When the product complex of the gas-phase ligand exchange WH2Cp2 + BCl3 → WHCp2Cl + BHCl2 (singlet) is calculated with PW6B95-D3(BJ)//ωB97X-D3(BJ) (remark: not checked against measurements), the enthalpy at 298 K relative to the separated reactants is -50.2 kJ/mol.